Computed values

Calculations on Ni7MnAs2 (I4/mmm, No. 139) with r2SCAN meta-GGA yield an E_form of -0.18 eV/atom.
Calculations on SnAsTe3 (R3m, No. 160) with GGA-PBEsol yield a square-wire resistivity ρ (w = 8 nm, T = 300 K) of 57.4 μΩ-cm.
With r2SCAN+rVV10, we obtain for CdMg2Se3 (Cc, No. 9) an E_form of -1.21 eV/atom.
Calculations on YInS3 (P21/m) with r2SCAN meta-GGA yield a volumetric mass density of 3.58 g/cc, a signed distance to the hull of all other phases (positive above) of 52 meV atom⁻¹ and an atomization energy per atom of 4.61 eV/atom.
Calculations on the (31-1) MoLiRbO4 surface (Cc, No. 9) with r2SCAN meta-GGA yield a surface energy of 0.36 J/m².
With GGA-PBEsol, we obtain for the (10-1) surface of Sc2NiAs (P21/m) (no spin) an electron work function of 3.09 eV.
Calculations on the (100) Cu3Ti2 surface (P4/nmm, No. 129) with r2SCAN+rVV10 yield a surface energy of 2.52 J/m².
With linear response in r2SCAN, we obtain for AgCu5 (P4/mmm, No. 123) a λ of 0.15.
With HSE06 hybrid DFT, we obtain for Sr3B2S6 (C2/c, No. 15) a calculated VBM–CBM gap of 3.30 eV.
Calculations on GeSiO4 (P3_121, No. 152) with HSE06 hybrid DFT yield a calculated minimum vertical gap between the valence and conduction bands of 6.55 eV.
With r2SCAN meta-GGA, we obtain for Ni12CrSi3 (P4/mmm, No. 123) (remark: the magnetic order is undecided) a maximum on-site magnetic moment of 2.24 μ_B, a volume magnetization μ_0M of 0.13 T, an absolute DOS spin polarization at E_F of 36 % and an energetic preference for ferromagnetism over the lowest-lying alternative ordering of -1 meV per magnetic atom.
Calculations on Nb2CdC (P63/mmc) with r2SCAN meta-GGA yield an average volume per atom of 15.8 Å³/atom.